| Formula | Symmetry | System | Theory | Remark | Result |
|---|---|---|---|---|---|
| O2 adsorbed on Al/Ru-terminated RuAl(110) | - | - | rev-vdW-DF2 | this method missed its lab check; some starts fell apart, so it may be short-lived | adsorption energy ΔE_ads (exothermic negative) -2.28 eV; formation energy relative to H2O(g) and H2(g) 2.57 eV |
| gaseous ClF2 | - | name: chlorine difluoride | binary-encounter-Bethe (BEB) theory on Hartree-Fock orbitals with an ωB97M-V threshold | this method missed its lab check | peak total electron-impact ionisation cross-section 4.70 Å² |
| monoclinic zirconia | - | Ni_{Zr} defect, charge +1, spin 1/2, about C1 symmetry, nucleus: Ni with 6 O at 1.84 to 2.05 Å, part of the defect, 1.93 Å from the atom with the most spin | hybrid DFT (HSE06) | transition-metal guests' couplings missed their lab check; a lower, rearranged state exists; much of the isotropic part may be the PAW potential's error; the orbital term is left out, and may be large | smallest-magnitude principal value of the ⁶¹Ni hyperfine tensor 15.4 MHz; nickel-61 hyperfine interaction tensor eigenvalue of second-largest magnitude 19.3 MHz; ⁶¹Ni principal hyperfine coupling constant (largest in magnitude) 19.9 MHz; core spin-polarization part of the ⁶¹Ni Fermi contact interaction -4.80 MHz |
| hexagonal gallium nitride | - | H_{i}-As_{N} complex, 0 charge state, S = 1/2, symmetry close to Cs | PBEsol on HSE06 geometries | this charge is never the stable one | total spin-up minus spin-down population of the As atoms 0.01 electrons; total spin-up minus spin-down population of the Ga atoms 0.33 electrons; total spin-up minus spin-down population of the H atoms 0.20 electrons; total spin-up minus spin-down population of the N atoms 0.47 electrons |
| beta-Ga2O3 | C2/m | Se on O's site, charge +3, spin 1/2, on the O site with 3 Ga at a mean 1.91 Å, about C1 symmetry, nucleus: Ga with 5 O at 1.89 to 2.03 Å and 1 Se at 2.63 Å, 2.63 Å from the atom with the most spin | PBEsol on HSE06 geometries | this charge is never the stable one; the isotropic part lacks core polarization | isotropic hyperfine parameter a(⁶⁹Ga) -0.53 MHz; ⁶⁹Ga anisotropic hyperfine parameter b (A∥ = a + 2b) 6.29 MHz |
| 4H-silicon carbide | P63mc | Mg_{Si}-B_{C} complex, C(k) and Si(k) sites, spin moment 2 μB in the +1 charge state and 1 μB in the 0 charge state, with the 0 state in a metastable geometry | HSE06 + one-dimensional multiphonon theory | one charge is never the lowest (negative U); from an extrapolated curve; other routes probably dominate; such values missed their lab check badly, and real capture can be far faster | electron capture cross-section σ_n at 300 K via direct multiphonon emission, defect charge q = +1 before capture 1.8e-16 cm²; electron capture cross-section σ_n at 150 K via direct multiphonon emission, defect charge q = +1 before capture 2.6e-16 cm²; electron capture cross-section σ_n at 450 K via direct multiphonon emission, defect charge q = +1 before capture 1.8e-16 cm²; C_n (300 K, direct multiphonon capture, defect charge q = +1 before capture) 3.5e-09 cm³/s; E_σ for electron capture near 300 K, initial charge state q = +1 -0.01 eV |
| tetragonal tungsten disilicide (WSi2) | I4/mmm | Cd_{Si} defect, chemical potentials bounded by the elemental phases or spontaneous vacancy formation, competing compounds not considered | RPBE on r2SCAN geometries | not checked against measurements; may not be converged with the cell's size | dissolution energy of Cd from bulk Cd (W-rich) 2.21 eV; dissolution energy of Cd from bulk Cd (Si-rich) 2.67 eV |
| reaction HCOOH* → CHOH* + O* on Ru(10-15) precovered with 1.2 DMPD per nm² | - | 1.69 nm² cell, dmpd: 2,4-dimethylpentadienyl | rev-vdW-DF2 | this method missed its lab check on clean surfaces' barriers | activation energy from the adsorbed reactant 0.82 eV; reverse activation energy relative to the separately adsorbed products 1.55 eV |
| cubic gold (Au) | Fm-3m | Au vacancy at the coherent (111) twin boundary | r2SCAN (VASP) | not checked against measurements | segregation energy at the site closest to the fault plane (negative = bound) 0.037 eV; minimum segregation energy among sites near the fault, negative if attractive 0.019 eV |
| V_Al near the interfaces of Si3N4 on polar-terminated Al0.25Ga0.75N | - | Al0.25Ga0.75N (000-1) N-face against Si3N4, interface 2, 1.4 Å into Al0.25Ga0.75N, site bonded to 4 N | TASK | one site in one model; includes a wider rearrangement of the stack; not converged with the cell's size; the same calculation in HSE06 missed its lab check | Hubbard U of the defect level, U_eff, with q = -2 as the middle charge state 1.06 eV |
| SiF4 adsorbate on Ir(100) | - | - | r2SCAN+rVV10//rev-vdW-DF2 | the same calculation in rev-vdW-DF2 missed its lab check on binding energies | free energy of adsorption with harmonic vibrational contributions at 200 °C and 10 Pa 0.75 eV; free energy of adsorption with harmonic vibrational contributions at 300 °C and 10 Pa 0.96 eV; free energy of adsorption with harmonic vibrational contributions at 400 °C and 10 Pa 1.17 eV |
| metal-ferroelectric-metal stack of (001)-oriented P4mm BaTiO3 and Pt(001) electrodes at zero bias | - | film: 17 cation layers, termination: BaO, biaxial strain: -3%, electrodes: Pt (fcc) strained to the film, model: abrupt single-domain | LDA on r2SCAN+rVV10 geometries | the same calculation in r2SCAN+rVV10 missed its lab check; includes any change in the interface's bonding | switching-induced shift of the electron injection barrier (P away from minus toward the electrode) -0.25 eV |
| freestanding Ga2O3 membrane with (100) faces and 6 cation layers, taken from the β polymorph (C2/m) | - | indexed on a 12.2 × 3.0 × 5.8 Å cell, 2×1 cell, bare, doped with 1 Sn for Ga and 1 N for O per 35 Å² cell, dopants in the second cation layer | PBEsol on r2SCAN+rVV10 geometries | the same calculation in r2SCAN+rVV10 missed its lab check | segregation energy from the film's middle (negative if favorable) -0.087 eV per Sn |
| O loss from MoOCl4* to give MoCl4* and O* on the Si-terminated (112) facet of tetragonal-phase MoSi2 already carrying 5.6 I adatoms per nm² | - | 1.24 nm² surface supercell | rev-vdW-DF2 | this method missed its lab check on clean surfaces' barriers; the surface itself rearranges; the layer rearranges into a higher form than its reference, and a lower one may exist; the barrier may be too high, as the path starts above the reactants' lowest state; the search may have missed a lower arrangement of the layer | activation energy from the adsorbed reactant 1.60 eV |
| cubic rhodium aluminide (RhAl) | Pm-3m | Re diffusion via vacancies, substitutional on the Al site, paired with an Al vacancy, chemical potentials limited by the elemental phases or spontaneous vacancy formation, competing compounds neglected | DFT (r2SCAN) | this method missed its lab check; diffusion in real samples may be far faster | E_a for diffusion, equilibrium c_v, Rh-rich 3.41 eV; E_a for diffusion, equilibrium c_v, Al-rich 5.19 eV |
| gaseous SiBr3I | - | name: tribromoiodosilane | binary-encounter-Bethe (BEB) theory on G0W0 levels//ωB97X-D3(BJ) | not checked against measurements | incident electron energy at maximum ionization cross section 59 eV |
| amorphous multicomponent oxide with In, Ga and Zn cations in a mole ratio of 10:1:1 | - | O atom (bonded to 3 In; 1.92 Å from the defect) at two interstitial H from a split H2 (charge 0; as one H on metal and a hydroxyl; the metals nearest to either H are In at 1.9 Å, In at 2.0 Å, In at 2.5 Å, In at 2.6 Å and In at 2.7 Å) | LAK on r2SCAN geometries | such values missed their lab check; a learned potential made the glass; the sign means little, as η is near 1 | ¹⁷O quadrupolar coupling constant C_Q -3.87 MHz |
| β-Si3N4 | P63/m | C on Si's site next to Ge on Si's site, net spin 0 μB at charge 0 and 1 μB at charge -1, in a metastable form at charge 0 | DFT (r2SCAN) | such values missed their lab check | reorganisation energy λ for q = 0, starting at the q = -1 equilibrium geometry 1.33 eV; Huang–Rhys factor S for relaxation in charge state 0 from the geometry of charge state -1 19; effective vibrational energy ħΩ of the charge 0 state along the 0/-1 configuration coordinate 64 meV; effective vibrational energy ħΩ of the charge -1 state along the 0/-1 configuration coordinate 41 meV; PL band width W(0 K) for hole capture by the -1 state 0.46 eV |
| amorphous multicomponent oxide with In, Ga and Zn cations in a mole ratio of 3:2:1 | - | O atom (bonded to 1 In and 2 Ga; 2.70 Å from the defect) at an O vacancy with two H 2.1 and 4.1 Å away (charge +2; as one H on metal and a hydroxyl; the missing O was bonded to 1 In and 2 Ga; the metals nearest to the vacant site are Ga at 2.4 Å, In at 2.5 Å, Ga at 2.6 Å, In at 3.2 Å and In at 3.3 Å) | DFT (r2SCAN) | not checked against measurements; a learned potential made the glass; without the cell's charged background, about 0.2 eV higher per unit of positive charge; with the core hole its sign may differ | initial-state O 1s core-level shift (CLS) from the mean O binding energy in the defect-free film 0.48 eV; initial-state chemical shift of the O 1s XPS binding energy from the same atom's defect-free value 0.49 eV |
| rhombohedral lanthanum aluminate | - | Hf_{Al}-Ca_{La} complex, charge 0, atom: Ca with 12 O at 2.45 to 3.06 Å and 1 Al at 3.11 Å, part of the defect | DFT (r2SCAN) | - | ground-state Bader charge of Ca 1.61 e |
| amorphous In-Ga-Zn oxide (In:Ga:Zn = 3:1:1) | - | O atom (bonded to 4 In; 3.43 Å from the defect) at an O vacancy (charge +2; the missing O was bonded to 3 In; nearest metals In at 2.2 Å, In at 2.5 Å, In at 3.1 Å, Ga at 3.5 Å and In at 3.5 Å) | DFT (r2SCAN) | not checked against measurements; a learned potential made the glass; without the cell's charged background, about 0.2 eV higher per unit of positive charge; with the core hole its sign may differ | initial-state O 1s core-level shift (CLS) from the mean O binding energy in the defect-free film 0.26 eV; initial-state chemical shift of the O 1s XPS binding energy from the same atom's defect-free value 0.17 eV |
| cubic titanium carbide (TiC) | Fm-3m | solute Re atoms, chemical potentials bounded by the elemental phases or spontaneous vacancy formation, competing compounds not considered | PBEsol on r2SCAN geometries | not checked against measurements | Ti-rich equilibrium activation enthalpy of interstitial diffusion, with its most stable site as the zero of energy 9.78 eV; C-rich equilibrium activation enthalpy of interstitial diffusion, with its most stable site as the zero of energy 10.45 eV |
| interstitial H in the Ti(0001) subsurface | - | 1.9 hydrogen atoms per nm², in the most stable of the sites lying 2.15 to 4.3 Å under the surface | BEEF-vdW on rescaled rev-vdW-DF2 geometries | the same calculation in rev-vdW-DF2 missed its lab check on pure metals; magnetic, but relaxed without spin | energy relative to the H adatom 0.65 eV |
| exchange reaction MoOCl4(g) + GeH4(g) → MoH(O)Cl3(g) + GeH3Cl(g) | - | - | ωB97X-D3(BJ) | - | bond length r(Mo–Cl) (reactant 1, reacting bond) 2.27 angstrom; Mayer bond order (MBO) of the reactive Mo–Cl bond in the first reactant 1.09; atomic charge of Mo in the first reactant from Hirshfeld population analysis 0.82 e; Ge–H interatomic distance for the bond undergoing reaction in the second reactant 1.53 angstrom; Mayer bond order (MBO) of the reactive Ge–H bond in the second reactant 0.96; Ge Hirshfeld charge (reactant 2) 0.24 e |